{"compound": "BaAu2O4", "space_group": "I41/a", "method": "DFT (r2SCAN)", "formation enthalpy [eV/atom]": -1.21}
{"compound": "Rb2MgI4", "space_group": "Pnma", "system": "no spin", "method": "r2SCAN+rVV10", "formation enthalpy [eV/atom]": -1.49}
{"compound": "Nb4Ca2SrNaO12", "space_group": "Pmmn", "method": "DFT (r2SCAN)", "formation enthalpy [eV/atom]": -3.01}
{"compound": "In8Ag2Rh7", "space_group": "I4/mmm", "method": "DFT-PBEsol", "formation enthalpy [eV/atom]": -0.35}
{"compound": "AgSe", "space_group": "Pa-3", "method": "DFT (r2SCAN)", "formation enthalpy [eV/atom]": -0.07}
{"compound": "In2PdZnTe4", "space_group": "I-42m", "method": "DFT (r2SCAN)", "formation enthalpy [eV/atom]": -0.40}
{"compound": "Cs2NiTe2", "space_group": "Pbam", "method": "r2SCAN+rVV10", "formation enthalpy [eV/atom]": -0.85}
{"compound": "AlNd3Se6", "space_group": "Cmc21", "method": "HSEsol", "formation enthalpy [eV/atom]": -1.89}